Computed values

Task: estimate the ωB97M-V//r2SCAN+rVV10 result for the reaction [C2H3O2]* + Hf(OiPr)4 → OiPr* + [C2H3O2]Hf(OiPr)3 (Hf(OiPr)4 = tetraisopropoxohafnium) at a full inhibitor layer of acetic acid (bound by AcOH + OH* → C2H3O2* + H2O; 3.4 per nm²), less one molecule per cell, on amorphous SiO2 surface bearing 4.1 OH groups per nm² (cell footprint 1.45 nm²) (remark: not checked against measurements; an unconfirmed saddle; one patch of a glass that a learned potential made; the slab has a lower form).
Answer: transition-state energy relative to the separated reactants -1.06 eV and barrier height measured from the adsorbed state 0.84 eV